Calculated properties

Calculations on HfMn2Ga5 (I4/mmm, tetragonal) with DFT-r2SCAN yield a net spin moment of 0.76 μB/atom.